Computed values

r2SCAN + SOC + Boltzmann transport with a constant relaxation time predicts that BaRu2Ge2 [Fddd] (r2SCAN structure, axes a < b < c) (remark: the same calculation in r2SCAN missed its lab check on Hall coefficients for a constant mean free path; the mean Hall coefficient's sign depends on the scattering that is assumed; so anisotropic that a polycrystal's value can lie far from the mean) has an initial slope dρ_H/dB of the ordinary Hall resistivity for B ∥ a at 295 K (negative if electron-like) of 14.5 ×10⁻¹⁰ m³/C, an ordinary low-field Hall coefficient RH for B ∥ b at 295 K (negative for electrons) of -7.03 ×10⁻¹⁰ m³/C, a 295 K low-field ordinary Hall coefficient (B along c, electrons negative, holes positive) of -29.5 ×10⁻¹⁰ m³/C and a low-field ordinary Hall constant at 295 K, averaged over field directions (positive if hole-like) of -7.36 ×10⁻¹⁰ m³/C. r2SCAN + SOC + Boltzmann transport with a constant relaxation time gives epsilon-Au3In (r²SCAN geometry, a < c < b setting) (remark: the same calculation in r2SCAN missed its lab check on Hall coefficients for a constant mean free path; the mean Hall coefficient's sign depends on the scattering that is assumed) an initial slope dρ_H/dB of the ordinary Hall resistivity for B ∥ a at 295 K (negative if electron-like) of 0.129 ×10⁻¹⁰ m³/C, an ordinary low-field Hall coefficient RH for B ∥ b at 295 K (negative for electrons) of 0.032 ×10⁻¹⁰ m³/C, a 295 K low-field ordinary Hall coefficient (B along c, electrons negative, holes positive) of 0.336 ×10⁻¹⁰ m³/C and a low-field ordinary Hall constant at 295 K, averaged over field directions (positive if hole-like) of 0.165 ×10⁻¹⁰ m³/C.